Simulation summary

- freestanding anatase-phase (I41/amd) TiO2 nanosheet with (101) faces and 6 cation layers, 2×1 cell, bare, doped with 2 N for O and 1 O vacancy per 39 Å² cell, dopants in the second cation layer: PBEsol on r2SCAN+rVV10 geometries (remark: the same calculation in r2SCAN+rVV10 missed its lab check) segregation energy from the film's middle (negative if favorable) 0.004 eV per N